Simulation summary

formula, space group, theory, result
Cs2La2PaSe6, No. 12, r2SCAN+rVV10, electric field gradient Vzz at Cs -9.42 ×10²¹ V/m²; Cs quadrupolar asymmetry parameter ηQ 0.14; magnitude of CQ(Cs) 0.781 MHz; highest-frequency Cs NQR line 0.167 MHz; electric field gradient Vzz at La 5.65 ×10²¹ V/m²; La quadrupolar asymmetry parameter ηQ 0.05
RhAu7, No. 225, r2SCAN, electric field gradient Vzz at Rh 0.00 ×10²¹ V/m²
Sc2ZrZn3, No. 164, r2SCAN, electric field gradient Vzz at Sc 0.45 ×10²¹ V/m²; Sc quadrupolar asymmetry parameter ηQ 0.01; magnitude of CQ(Sc) 2.39 MHz; highest-frequency Sc NQR line 0.513 MHz; electric field gradient Vzz at Zr -2.85 ×10²¹ V/m²; Zr quadrupolar asymmetry parameter ηQ 0.05
LiY2AlO, P4/mmm, r2SCAN, electric field gradient Vzz at Al 0.66 ×10²¹ V/m²; Al quadrupolar asymmetry parameter ηQ 0.00; magnitude of CQ(Al) 2.35 MHz; highest-frequency Al NQR line 0.704 MHz; electric field gradient Vzz at O 0.11 ×10²¹ V/m²; O quadrupolar asymmetry parameter ηQ 0.00
Rb5H4Cl, No. 71, r2SCAN+rVV10, electric field gradient Vzz at Cl 0.89 ×10²¹ V/m²; Cl quadrupolar asymmetry parameter ηQ 0.78; magnitude of CQ(Cl) 1.75 MHz; highest-frequency Cl NQR line 0.960 MHz
Ti2WRh9, R3m, r2SCAN, electric field gradient Vzz at W -5.06 ×10²¹ V/m²; W quadrupolar asymmetry parameter ηQ 0.00
V6IrAl, No. 38, r2SCAN, electric field gradient Vzz at Al 0.62 ×10²¹ V/m²; Al quadrupolar asymmetry parameter ηQ 0.69; magnitude of CQ(Al) 2.19 MHz; highest-frequency Al NQR line 0.610 MHz
Fe5RhAl6, No. 65, r2SCAN, electric field gradient Vzz at Rh 9.28 ×10²¹ V/m²; Rh quadrupolar asymmetry parameter ηQ 0.32